Simulation summary

Calculations on the (110) surface of Ta4Ir5Zn [P4/mmm] (8.1 Å film) with optPBE-vdW yield a density of states within about 0.2 eV of the Fermi energy of 0.765 states/eV per atom.